{"compound": "amorphous Al2O3 surface with an OH density of 7.2 nm⁻²", "system": "reaction O-H* + Ta(NMe2)5 → O-Ta(NMe2)4* + HNMe2 (Ta(NMe2)5 = pentakis(dimethylamido)tantalum), lateral cell area 1.11 nm², under 10 Pa of gas", "method": "transition-state theory on ωB97M-V//r2SCAN+rVV10", "remark": "r2SCAN+rVV10 missed its lab check on sticking probabilities; crowded by its periodic images; includes a rearrangement of the surface; one patch of a glass that a learned potential made; other bonds change too; the slab has a lower form", "log10 of the net rate per site in s⁻¹, ignoring competing reactions (150 °C)": 4.1, "log10 of the net rate per site in s⁻¹, ignoring competing reactions (250 °C)": 4.1, "log10 of the net rate per site in s⁻¹, ignoring competing reactions (350 °C)": 4.0, "log10 of the net rate per site in s⁻¹, ignoring competing reactions (450 °C)": 4.0}
{"compound": "bare copper(111)", "system": "reaction SiH2(NEt2)2 → SiH(NEt2)2* + H* (SiH2(NEt2)2 = bis(diethylamino)silane), lateral cell area 1.48 nm², under 10 Pa of gas", "method": "transition-state theory on r2SCAN+rVV10", "remark": "this method missed its lab check on sticking probabilities; assumes that the H is carried off", "log10 of the net rate per site in s⁻¹, ignoring competing reactions (150 °C)": 4.3, "log10 of the net rate per site in s⁻¹, ignoring competing reactions (250 °C)": 4.2, "log10 of the net rate per site in s⁻¹, ignoring competing reactions (350 °C)": 4.2, "log10 of the net rate per site in s⁻¹, ignoring competing reactions (450 °C)": 4.2}
{"compound": "bare W(110)", "system": "reaction C5HF6O2* + H2 → Hhfac + H* at a full inhibitor layer of hexafluoroacetylacetone (enol) (bound by Hhfac → C5HO2F6* + ½ H2; 2.0 per nm²), 1.48 nm² cell, gas at 10 Pa", "method": "transition-state theory on rev-vdW-DF2//r2SCAN+rVV10", "remark": "r2SCAN+rVV10 missed its lab check on layers' densities and losses; the adsorbed molecule has a nearly broken bond", "log10 of the net rate per site in s⁻¹, ignoring competing reactions (150 °C)": -33.9, "log10 of the net rate per site in s⁻¹, ignoring competing reactions (250 °C)": -23.5, "log10 of the net rate per site in s⁻¹, ignoring competing reactions (350 °C)": -16.9, "log10 of the net rate per site in s⁻¹, ignoring competing reactions (450 °C)": -13.2}
{"compound": "amorphous HfO2 surface with an OH density of 6.7 nm⁻²", "system": "reaction [C6H5N]H* + HfCp(NMe2)3 → [C6H5N]Hf(C5H5)(NMe2)2* + HNMe2 (HfCp(NMe2)3 = (cyclopentadienyl)tris(dimethylamido)hafnium) at a full inhibitor layer of aniline (bound by aniline + OH* → C6H6N* + H2O; 4.2 per nm²), less one molecule per cell,, lateral cell area 1.19 nm², under 10 Pa of gas", "method": "transition-state theory on r2SCAN+rVV10", "remark": "not checked against measurements; an unconfirmed saddle; one patch of a glass that a learned potential made; the separated products may be too high; with estimated vibrations", "log10 of the net rate per site in s⁻¹, ignoring competing reactions (150 °C)": -18.0, "log10 of the net rate per site in s⁻¹, ignoring competing reactions (250 °C)": -16.0, "log10 of the net rate per site in s⁻¹, ignoring competing reactions (350 °C)": -14.6}